| Formula | Space group | System | Method | Remark | Result |
|---|---|---|---|---|---|
| Y2ScAlO6 | R-3 | - | N12 | - | computed smallest direct gap 4.320 eV |
| Ag4Al3(11-20) surface | R-3m | 4.3 Å film | LDA | - | density of states within about 0.2 eV of the Fermi level 0.390 states/eV per atom |
| SnGe2 | I4_1/amd | Al-for-Sn substitution, 1 in 10 | SevenNet-l3i5 (machine-learned potential) | - | substitution energy -0.14 eV |
| CsFeF3 | Pm-3m | - | r²SCAN+rVV10 | doubtful: the run may have ended in a false, metastable or unconverged electronic or spin state | density of states within about 0.4 eV of the Fermi level 0.223 states/eV per atom |
| Ca4Ir | Pm-3m | neutral Ir vacancy, 40-atom cell, Ca-rich | AM05 | doubtful | formation energy -0.47 eV |
| CaPdNiAl5(100) surface | Imm2 | 9.8 Å film | r2SCAN | - | work function 4.12 eV |
| Hf2Zr2N3 | P-1 | O substituting for N (next to 2 Hf and 4 Zr), 1 in 12 | HSE06 | - | density of states within about 0.4 eV of the Fermi level 0.316 states/eV per atom |
| MgAg2SnSe4 | I-42m | In-for-Sn substitution, 1 in 4 | HSE06 | - | computed widest gap near the Fermi level 0.999 eV; computed gap between filled and empty levels 0.000 eV |
| FePt2Ni | P4/mmm | Ge-for-Ni substitution, 1 in 8 | r2SCAN | - | lattice constant a 3.879 Å; lattice constant c 3.630 Å; mean distance from the doped site to its 12 nearest neighbours 2.720 Å; change in volume per atom 0.898 % |
| CaMn2NAs | Cmcm | neutral Mn-on-As antisite, 30-atom cell, from the pure elements | LDA | doubtful: it includes the strain energy of another functional's geometry | formation energy 3.87 eV |
| MgAgSe2O6 | C2/m | Sb substituting for Se, 1 in 6 | HSE06 | doubtful: the average over energy may be far from the value at the Fermi level itself, and can even change the other way | density of states within about 0.4 eV of the Fermi level 0.018 states/eV per atom |
| HfNb6Mo2(100) surface | C2/m | 9.8 Å film | PBEsol | - | work function 3.93 eV |
| ordered Ge0.5Si5.5C | Cm | neutral Si vacancy (site 11 of 11), 28-atom cell | HISS | - | density of states within about 0.4 eV of the Fermi level 0.072 states/eV per atom |
| Sc4ZnPt7 | C2 | far pair | r2SCAN | - | lattice constant a 5.616 Å; lattice constant b 24.79 Å; lattice constant c 5.627 Å; shortest distance between the two Zn atoms 5.081 Å |
| Cr4NiGaS8 | I-4m2 | - | r2SCAN | - | lattice constant a 7.011 Å; lattice constant c 9.915 Å |
| ordered Sn0.25Ge0.75(100) surface | C2 | 16.7 Å film, hydrogen-capped | HISS | - | computed band gap 1.15 eV |
| Pb7S2Se3Te2 | P-1 | I-for-Se substitution (site 1 of 2), 1 in 6 | LDA | - | computed gap between filled and empty levels 0.000 eV |
| In3Al2P4As | C2 | - | PBEsol | doubtful | static dielectric constant 12.9 |
| TiNbWN3 | P3m1 | neutral Nb-on-W antisite, 24-atom cell | r2SCAN | - | density of states within about 0.4 eV of the Fermi level 0.302 states/eV per atom |
| YInSe3 | R3m | As-for-Se substitution (next to 1 In), 1 in 21 | r²SCAN+D3(BJ) | - | substitution energy 2.46 eV |
| InSiS3 | - | neutral In vacancy in a sheet, 30-atom cell, from the pure elements | LAK | doubtful: it includes the strain energy of another functional's geometry | formation energy 2.29 eV |
| HfCoSi | P4/nmm | - | HISS | - | computed band gap 0.00 eV |
| Ni2Si | Pnma | Cu-for-Ni substitution (site 1 of 2), 1 in 16 | r2SCAN | - | density of states within about 0.4 eV of the Fermi level 0.396 states/eV per atom |
| HfZr2TaN4 | P3m1 | - | MS-B86bl | - | density of states within about 0.4 eV of the Fermi level 0.326 states/eV per atom |